Calculated properties

We ran PBE on K2NiF4-type Ba2RuO4 in I4/mmm and found that its atomic volume is 15.8 Å³ per atom.